{"compound": "a-InZnO (In:Zn = 5:1)", "system": "In atom (neighbours O at 2.10, 2.12, 2.22, 2.23, 2.31 and 2.46 Å; nearest metal Zn at 3.14 Å; 4.61 Å from the defect) at interstitial H (charge 0; as H on metal; nearest metals Zn at 1.9 Å, Zn at 2.8 Å, Zn at 3.0 Å, In at 3.0 Å and In at 3.1 Å)", "method": "HSE06 on r²SCAN geometries", "remark": "a learned potential made the glass; this method's Ga and In couplings were 30 to 70% too small in two measured radicals; the isotropic part lacks core polarization; this form is never the stable one in HSE06", "a_iso(¹¹⁵In) [MHz]": 34.3, "principal value of A(¹¹⁵In) with the smallest magnitude [MHz]": 29.9, "¹¹⁵In hyperfine interaction along the principal axis of second-strongest coupling [MHz]": 30.2, "¹¹⁵In hyperfine interaction along the principal axis of strongest coupling [MHz]": 42.9}
{"compound": "InGaZnO4 (amorphous, low density, 4.75 g/cm³)", "system": "In atom (neighbours O at 2.07, 2.09, 2.15, 2.16 and 2.25 Å; nearest metal Ga at 2.98 Å; 2.73 Å from the defect) at an O vacancy holding two H (charge +1; as two H on metals; the missing O was bonded to 1 In and 3 Zn; nearest metals Zn at 1.8 Å, In at 2.0 Å, Zn at 2.1 Å, Zn at 3.0 Å and Zn at 3.1 Å)", "method": "r²SCAN", "remark": "a learned potential made the glass; the structure isn't a minimum in HSE06; this method's Ga and In couplings were 30 to 70% too small in two measured radicals; the isotropic part lacks core polarization; this form is never the stable one in HSE06", "a_iso(¹¹⁵In) [MHz]": -40.2, "principal value of A(¹¹⁵In) with the smallest magnitude [MHz]": -38.4, "¹¹⁵In hyperfine interaction along the principal axis of second-strongest coupling [MHz]": -40.6, "¹¹⁵In hyperfine interaction along the principal axis of strongest coupling [MHz]": -41.6}
{"compound": "amorphous 1:1:2 indium-gallium-zinc oxide", "system": "In atom (neighbours O at 2.09, 2.14, 2.14, 2.14, 2.27 and 2.59 Å; nearest metal In at 3.03 Å; 3.8 Å from the defect) at an O vacancy (charge +1; the missing O was bonded to 1 In, 1 Ga and 2 Zn; nearest metals Zn at 1.8 Å, Zn at 2.1 Å, In at 2.1 Å, Ga at 2.4 Å and Zn at 3.5 Å)", "method": "HSE06 on r²SCAN geometries", "remark": "not checked against measurements; a learned potential made the glass; it may ionize in a larger cell; this method's Ga and In couplings were 30 to 70% too small in two measured radicals; the isotropic part lacks core polarization; this form is never the stable one in HSE06", "a_iso(¹¹⁵In) [MHz]": 89.0, "principal value of A(¹¹⁵In) with the smallest magnitude [MHz]": 88.0, "¹¹⁵In hyperfine interaction along the principal axis of second-strongest coupling [MHz]": 89.0, "¹¹⁵In hyperfine interaction along the principal axis of strongest coupling [MHz]": 91.0}
{"compound": "amorphous 4:1:1 indium-gallium-zinc oxide", "system": "In atom (neighbours O at 2.14, 2.15, 2.18, 2.22 and 2.48 Å; nearest metal Zn at 2.90 Å; 5.97 Å from the defect) at an O vacancy holding one H (charge 0; as H on metal; the missing O was bonded to 3 In and 1 Zn; nearest metals Zn at 1.6 Å, In at 2.1 Å, In at 2.2 Å, In at 3.6 Å and In at 3.6 Å)", "method": "LAK on r²SCAN geometries", "remark": "not checked against measurements; a learned potential made the glass; the isotropic part lacks core polarization; this form is never the stable one in HSE06", "a_iso(¹¹⁵In) [MHz]": 395, "principal value of A(¹¹⁵In) with the smallest magnitude [MHz]": 358, "¹¹⁵In hyperfine interaction along the principal axis of second-strongest coupling [MHz]": 359, "¹¹⁵In hyperfine interaction along the principal axis of strongest coupling [MHz]": 469}
{"compound": "amorphous In-Ga oxide (In:Ga = 1:2)", "system": "In atom (neighbours O at 2.04, 2.05, 2.05 and 2.15 Å; nearest metal Ga at 3.10 Å; 4.89 Å from the defect) at an O vacancy (charge +1; the missing O was bonded to 1 In and 2 Ga; nearest metals In at 1.9 Å, Ga at 1.9 Å, Ga at 2.3 Å, Ga at 3.1 Å and Ga at 3.7 Å)", "method": "LAK on r²SCAN geometries", "remark": "not checked against measurements; a learned potential made the glass; the isotropic part lacks core polarization; this form is never the stable one in HSE06", "a_iso(¹¹⁵In) [MHz]": 81.0, "principal value of A(¹¹⁵In) with the smallest magnitude [MHz]": 79.0, "¹¹⁵In hyperfine interaction along the principal axis of second-strongest coupling [MHz]": 79.0, "¹¹⁵In hyperfine interaction along the principal axis of strongest coupling [MHz]": 84.0}
{"compound": "amorphous In-Zn oxide (In:Zn = 1:2)", "system": "In atom (neighbours O at 2.09, 2.09, 2.10 and 2.19 Å; nearest metal Zn at 2.99 Å; 2.03 Å from the defect) with the most spin in its sphere at an O vacancy (charge +1; the missing O was bonded to 2 In and 2 Zn; nearest metals In at 2.0 Å, Zn at 2.1 Å, In at 2.2 Å, Zn at 2.9 Å and Zn at 3.5 Å)", "method": "LAK on r²SCAN geometries", "remark": "not checked against measurements; a learned potential made the glass; it may ionize in a larger cell; the isotropic part lacks core polarization; this form is never the stable one in HSE06", "a_iso(¹¹⁵In) [MHz]": 1192, "principal value of A(¹¹⁵In) with the smallest magnitude [MHz]": 1142, "¹¹⁵In hyperfine interaction along the principal axis of second-strongest coupling [MHz]": 1143, "¹¹⁵In hyperfine interaction along the principal axis of strongest coupling [MHz]": 1291}
{"compound": "amorphous 1:4:1 indium-gallium-zinc oxide", "system": "In atom (neighbours O at 2.11, 2.11, 2.13, 2.16, 2.30 and 2.33 Å; nearest metal Ga at 3.03 Å; 3.62 Å from the defect) at an O vacancy (charge +1; the missing O was bonded to 2 Ga and 1 Zn; nearest metals Zn at 1.8 Å, Ga at 1.8 Å, Ga at 2.3 Å, Zn at 3.5 Å and In at 3.6 Å)", "method": "LAK on r²SCAN geometries", "remark": "not checked against measurements; a learned potential made the glass; the isotropic part lacks core polarization; this form is never the stable one in HSE06", "a_iso(¹¹⁵In) [MHz]": 35.3, "principal value of A(¹¹⁵In) with the smallest magnitude [MHz]": 34.6, "¹¹⁵In hyperfine interaction along the principal axis of second-strongest coupling [MHz]": 34.9, "¹¹⁵In hyperfine interaction along the principal axis of strongest coupling [MHz]": 36.5}
{"compound": "amorphous 1:2:1 indium-gallium-zinc oxide", "system": "In atom (neighbours O at 2.09, 2.10, 2.13 and 2.22 Å; H at 2.23 Å; nearest metal Ga at 2.76 Å; 1.84 Å from the defect) at an O vacancy holding one H (charge 0; as H on metal; the missing O was bonded to 1 In, 2 Ga and 1 Zn; nearest metals Ga at 1.7 Å, In at 1.8 Å, Ga at 2.1 Å, Zn at 2.6 Å and Zn at 3.6 Å)", "method": "r²SCAN", "remark": "not checked against measurements; a learned potential made the glass; this method's Ga and In couplings were 30 to 70% too small in two measured radicals; the isotropic part lacks core polarization; this form is never the stable one in HSE06", "a_iso(¹¹⁵In) [MHz]": 1367, "principal value of A(¹¹⁵In) with the smallest magnitude [MHz]": 1300, "¹¹⁵In hyperfine interaction along the principal axis of second-strongest coupling [MHz]": 1304, "¹¹⁵In hyperfine interaction along the principal axis of strongest coupling [MHz]": 1496}
{"compound": "amorphous In-Ga-Zn oxide (In:Ga:Zn = 1:3:2)", "system": "In atom (neighbours O at 2.10, 2.10, 2.10, 2.15 and 2.27 Å; nearest metal Ga at 2.98 Å; 4.73 Å from the defect) at an O vacancy (charge +1; the missing O was bonded to 1 In and 2 Ga; nearest metals In at 2.1 Å, Ga at 2.1 Å, Ga at 2.8 Å, Ga at 3.2 Å and Ga at 3.3 Å)", "method": "r²SCAN", "remark": "not checked against measurements; a learned potential made the glass; it may ionize in a larger cell; this method's Ga and In couplings were 30 to 70% too small in two measured radicals; the isotropic part lacks core polarization; this form is never the stable one in HSE06", "a_iso(¹¹⁵In) [MHz]": 292, "principal value of A(¹¹⁵In) with the smallest magnitude [MHz]": 288, "¹¹⁵In hyperfine interaction along the principal axis of second-strongest coupling [MHz]": 289, "¹¹⁵In hyperfine interaction along the principal axis of strongest coupling [MHz]": 299}
{"compound": "amorphous 1:1:4 indium-gallium-zinc oxide", "system": "In atom (neighbours O at 2.07, 2.12, 2.14, 2.16 and 2.26 Å; nearest metal Zn at 2.99 Å; 2.5 Å from the defect) at an O vacancy holding two H (charge +1; as two H on metals; the missing O was bonded to 2 In and 2 Zn; nearest metals Zn at 2.0 Å, In at 2.0 Å, Zn at 2.2 Å, In at 2.9 Å and Ga at 3.0 Å)", "method": "LAK on r²SCAN geometries", "remark": "a learned potential made the glass; the structure isn't a minimum in HSE06; the isotropic part lacks core polarization; this form is never the stable one in HSE06", "a_iso(¹¹⁵In) [MHz]": -83.9, "principal value of A(¹¹⁵In) with the smallest magnitude [MHz]": -81.0, "¹¹⁵In hyperfine interaction along the principal axis of second-strongest coupling [MHz]": -83.8, "¹¹⁵In hyperfine interaction along the principal axis of strongest coupling [MHz]": -86.8}
{"compound": "amorphous 2:1:1 indium-gallium-zinc oxide", "system": "In atom (neighbours O at 2.06, 2.13, 2.14, 2.19 and 2.24 Å; nearest metal Zn at 2.99 Å; 4.34 Å from the defect) at an O vacancy holding two H (charge +1; as two H on metals; the missing O was bonded to 1 In, 1 Ga and 2 Zn; nearest metals In at 1.8 Å, Zn at 2.2 Å, Zn at 2.2 Å, Ga at 2.3 Å and Zn at 3.5 Å)", "method": "HSE06 on r²SCAN geometries", "remark": "a learned potential made the glass; the structure isn't a minimum in HSE06; this method's Ga and In couplings were 30 to 70% too small in two measured radicals; the isotropic part lacks core polarization; this form is never the stable one in HSE06", "a_iso(¹¹⁵In) [MHz]": -29.3, "principal value of A(¹¹⁵In) with the smallest magnitude [MHz]": -27.1, "¹¹⁵In hyperfine interaction along the principal axis of second-strongest coupling [MHz]": -30.1, "¹¹⁵In hyperfine interaction along the principal axis of strongest coupling [MHz]": -30.7}
{"compound": "amorphous 4:2:3 indium-gallium-zinc oxide", "system": "In atom (neighbours O at 2.07, 2.08, 2.11 and 2.21 Å; nearest metal In at 2.99 Å; 2.19 Å from the defect) at an O vacancy holding one H (charge 0; as H on metal; the missing O was bonded to 2 In and 1 Zn; nearest metals In at 1.8 Å, Zn at 2.0 Å, In at 2.2 Å, In at 3.5 Å and Ga at 3.5 Å)", "method": "LAK on r²SCAN geometries", "remark": "not checked against measurements; a learned potential made the glass; it may ionize in a larger cell; the isotropic part lacks core polarization; this form is never the stable one in HSE06", "a_iso(¹¹⁵In) [MHz]": 1250, "principal value of A(¹¹⁵In) with the smallest magnitude [MHz]": 1205, "¹¹⁵In hyperfine interaction along the principal axis of second-strongest coupling [MHz]": 1207, "¹¹⁵In hyperfine interaction along the principal axis of strongest coupling [MHz]": 1338}
{"compound": "a-InGaO (In:Ga = 2:1)", "system": "In atom (neighbours O at 2.07, 2.11, 2.23, 2.26 and 2.30 Å; nearest metal Ga at 3.14 Å; 4.44 Å from the defect) at an O vacancy (charge +1; the missing O was bonded to 1 In and 2 Ga; nearest metals Ga at 2.0 Å, In at 2.1 Å, Ga at 2.6 Å, Ga at 2.9 Å and In at 3.6 Å)", "method": "HSE06 on r²SCAN geometries", "remark": "not checked against measurements; a learned potential made the glass; the structure isn't a minimum in HSE06; it may ionize in a larger cell; this method's Ga and In couplings were 30 to 70% too small in two measured radicals; the isotropic part lacks core polarization; this form is never the stable one in HSE06", "a_iso(¹¹⁵In) [MHz]": 463, "principal value of A(¹¹⁵In) with the smallest magnitude [MHz]": 457, "¹¹⁵In hyperfine interaction along the principal axis of second-strongest coupling [MHz]": 458, "¹¹⁵In hyperfine interaction along the principal axis of strongest coupling [MHz]": 473}
{"compound": "amorphous 5:1:6 indium-gallium-zinc oxide", "system": "In atom (neighbours O at 2.09, 2.24, 2.26, 2.31 and 2.36 Å; nearest metal In at 3.26 Å; 2.0 Å from the defect) with the most spin in its sphere at an O vacancy (charge +1; the missing O was bonded to 2 In and 2 Zn; nearest metals In at 2.0 Å, Zn at 2.0 Å, In at 2.5 Å, Zn at 2.7 Å and Zn at 3.1 Å)", "method": "LAK on r²SCAN geometries", "remark": "not checked against measurements; a learned potential made the glass; it may ionize in a larger cell; the isotropic part lacks core polarization; this form is never the stable one in HSE06", "a_iso(¹¹⁵In) [MHz]": 2935, "principal value of A(¹¹⁵In) with the smallest magnitude [MHz]": 2882, "¹¹⁵In hyperfine interaction along the principal axis of second-strongest coupling [MHz]": 2882, "¹¹⁵In hyperfine interaction along the principal axis of strongest coupling [MHz]": 3040}
{"compound": "a-InZnO (In:Zn = 1:3)", "system": "In atom (neighbours O at 2.03, 2.10, 2.13, 2.21 and 2.32 Å; nearest metal Zn at 2.90 Å; 2.37 Å from the defect) at an O vacancy (charge +1; the missing O was bonded to 1 In and 3 Zn; nearest metals Zn at 2.0 Å, Zn at 2.2 Å, In at 2.4 Å, Zn at 2.8 Å and Zn at 3.4 Å)", "method": "r²SCAN", "remark": "not checked against measurements; a learned potential made the glass; it may ionize in a larger cell; this method's Ga and In couplings were 30 to 70% too small in two measured radicals; the isotropic part lacks core polarization; this form is never the stable one in HSE06", "a_iso(¹¹⁵In) [MHz]": 120, "principal value of A(¹¹⁵In) with the smallest magnitude [MHz]": 114, "¹¹⁵In hyperfine interaction along the principal axis of second-strongest coupling [MHz]": 115, "¹¹⁵In hyperfine interaction along the principal axis of strongest coupling [MHz]": 131}
{"compound": "amorphous In-Ga oxide (In:Ga = 1:1)", "system": "In atom (neighbours O at 2.14, 2.17, 2.18, 2.24, 2.27 and 2.37 Å; nearest metal Ga at 2.99 Å; 3.95 Å from the defect) at an O vacancy (charge +1; the missing O was bonded to 2 In and 1 Ga; nearest metals In at 2.1 Å, In at 2.3 Å, Ga at 3.3 Å, In at 3.4 Å and In at 3.6 Å)", "method": "LAK on r²SCAN geometries", "remark": "not checked against measurements; a learned potential made the glass; it may ionize in a larger cell; the isotropic part lacks core polarization; this form is never the stable one in HSE06", "a_iso(¹¹⁵In) [MHz]": 100, "principal value of A(¹¹⁵In) with the smallest magnitude [MHz]": 99.0, "¹¹⁵In hyperfine interaction along the principal axis of second-strongest coupling [MHz]": 100, "¹¹⁵In hyperfine interaction along the principal axis of strongest coupling [MHz]": 102}
{"compound": "amorphous 3:1:2 indium-gallium-zinc oxide", "system": "In atom (neighbours O at 2.02, 2.04, 2.05 and 2.08 Å; nearest metal Zn at 3.01 Å; 3.99 Å from the defect) at an O vacancy (charge +1; the missing O was bonded to 1 In, 2 Ga and 1 Zn; nearest metals In at 1.8 Å, Ga at 2.1 Å, Zn at 2.1 Å, Ga at 2.2 Å and In at 3.8 Å)", "method": "HSE06 on r²SCAN geometries", "remark": "not checked against measurements; a learned potential made the glass; it may ionize in a larger cell; this method's Ga and In couplings were 30 to 70% too small in two measured radicals; the isotropic part lacks core polarization; this form is never the stable one in HSE06", "a_iso(¹¹⁵In) [MHz]": 88.0, "principal value of A(¹¹⁵In) with the smallest magnitude [MHz]": 86.0, "¹¹⁵In hyperfine interaction along the principal axis of second-strongest coupling [MHz]": 86.0, "¹¹⁵In hyperfine interaction along the principal axis of strongest coupling [MHz]": 91.0}
{"compound": "amorphous 10:1:1 indium-gallium-zinc oxide", "system": "In atom (neighbours O at 2.15, 2.17, 2.17, 2.19, 2.20 and 2.26 Å; nearest metal Ga at 3.02 Å; 5.28 Å from the defect) at an O vacancy (charge +1; the missing O was bonded to 3 In; nearest metals In at 1.7 Å, In at 2.1 Å, In at 2.7 Å, In at 3.0 Å and In at 3.5 Å)", "method": "LAK on r²SCAN geometries", "remark": "not checked against measurements; a learned potential made the glass; the structure isn't a minimum in HSE06; the isotropic part lacks core polarization; this form is never the stable one in HSE06", "a_iso(¹¹⁵In) [MHz]": 33.3, "principal value of A(¹¹⁵In) with the smallest magnitude [MHz]": 30.5, "¹¹⁵In hyperfine interaction along the principal axis of second-strongest coupling [MHz]": 30.9, "¹¹⁵In hyperfine interaction along the principal axis of strongest coupling [MHz]": 38.5}
{"compound": "a-InZnO (In:Zn = 1:5)", "system": "In atom (neighbours O at 2.11, 2.13, 2.19 and 2.19 Å; nearest metal Zn at 3.05 Å; 1.94 Å from the defect) with the most spin in its sphere at an O vacancy (charge +1; the missing O was bonded to 3 In; nearest metals In at 1.9 Å, In at 2.2 Å, In at 2.9 Å, Zn at 3.1 Å and Zn at 3.2 Å)", "method": "HSE06 on r²SCAN geometries", "remark": "not checked against measurements; a learned potential made the glass; it may ionize in a larger cell; this method's Ga and In couplings were 30 to 70% too small in two measured radicals; the isotropic part lacks core polarization; this form is never the stable one in HSE06", "a_iso(¹¹⁵In) [MHz]": 2015, "principal value of A(¹¹⁵In) with the smallest magnitude [MHz]": 1958, "¹¹⁵In hyperfine interaction along the principal axis of second-strongest coupling [MHz]": 1965, "¹¹⁵In hyperfine interaction along the principal axis of strongest coupling [MHz]": 2123}
{"compound": "amorphous 2:1:2 indium-gallium-zinc oxide", "system": "In atom (neighbours O at 2.07, 2.09, 2.14, 2.25 and 2.29 Å; nearest metal Ga at 3.02 Å; 5.42 Å from the defect) at an O vacancy (charge +1; the missing O was bonded to 2 In, 1 Ga and 1 Zn; nearest metals Ga at 1.8 Å, Zn at 1.9 Å, In at 2.7 Å, In at 2.7 Å and Zn at 3.3 Å)", "method": "r²SCAN", "remark": "not checked against measurements; a learned potential made the glass; this method's Ga and In couplings were 30 to 70% too small in two measured radicals; the isotropic part lacks core polarization; this form is never the stable one in HSE06", "a_iso(¹¹⁵In) [MHz]": 38.5, "principal value of A(¹¹⁵In) with the smallest magnitude [MHz]": 37.8, "¹¹⁵In hyperfine interaction along the principal axis of second-strongest coupling [MHz]": 38.4, "¹¹⁵In hyperfine interaction along the principal axis of strongest coupling [MHz]": 39.3}
{"compound": "a-InZnO (In:Zn = 2:1)", "system": "In atom (neighbours O at 2.07, 2.10 and 2.14 Å; nearest metal Zn at 2.90 Å; 1.77 Å from the defect) with the most spin in its sphere at an O vacancy (charge +1; the missing O was bonded to 2 In and 2 Zn; nearest metals In at 1.8 Å, Zn at 2.3 Å, Zn at 2.6 Å, In at 2.6 Å and Zn at 3.3 Å)", "method": "HSE06 on r²SCAN geometries", "remark": "not checked against measurements; a learned potential made the glass; it may ionize in a larger cell; this method's Ga and In couplings were 30 to 70% too small in two measured radicals; the isotropic part lacks core polarization; this form is never the stable one in HSE06", "a_iso(¹¹⁵In) [MHz]": 4516, "principal value of A(¹¹⁵In) with the smallest magnitude [MHz]": 4425, "¹¹⁵In hyperfine interaction along the principal axis of second-strongest coupling [MHz]": 4427, "¹¹⁵In hyperfine interaction along the principal axis of strongest coupling [MHz]": 4697}
{"compound": "a-InGaO (In:Ga = 3:1)", "system": "In atom (neighbours O at 2.02, 2.11, 2.12 and 2.18 Å; nearest metal Ga at 3.12 Å; 2.41 Å from the defect) at an O vacancy (charge +1; the missing O was bonded to 3 In; nearest metals In at 2.1 Å, In at 2.3 Å, In at 2.4 Å, In at 2.8 Å and Ga at 3.7 Å)", "method": "HSE06 on r²SCAN geometries", "remark": "not checked against measurements; a learned potential made the glass; it may ionize in a larger cell; this method's Ga and In couplings were 30 to 70% too small in two measured radicals; the isotropic part lacks core polarization; this form is never the stable one in HSE06", "a_iso(¹¹⁵In) [MHz]": 415, "principal value of A(¹¹⁵In) with the smallest magnitude [MHz]": 403, "¹¹⁵In hyperfine interaction along the principal axis of second-strongest coupling [MHz]": 405, "¹¹⁵In hyperfine interaction along the principal axis of strongest coupling [MHz]": 436}
{"compound": "amorphous 2:1:3 indium-gallium-zinc oxide", "system": "In atom (neighbours O at 2.08, 2.12, 2.19, 2.29 and 2.40 Å; nearest metal Zn at 3.35 Å; 4.86 Å from the defect) at an O vacancy (charge +1; the missing O was bonded to 1 Ga and 3 Zn; nearest metals Ga at 1.8 Å, Zn at 1.9 Å, Zn at 2.4 Å, Zn at 2.4 Å and Zn at 3.3 Å)", "method": "r²SCAN", "remark": "not checked against measurements; a learned potential made the glass; it may ionize in a larger cell; this method's Ga and In couplings were 30 to 70% too small in two measured radicals; the isotropic part lacks core polarization; this form is never the stable one in HSE06", "a_iso(¹¹⁵In) [MHz]": 103, "principal value of A(¹¹⁵In) with the smallest magnitude [MHz]": 100, "¹¹⁵In hyperfine interaction along the principal axis of second-strongest coupling [MHz]": 100, "¹¹⁵In hyperfine interaction along the principal axis of strongest coupling [MHz]": 108}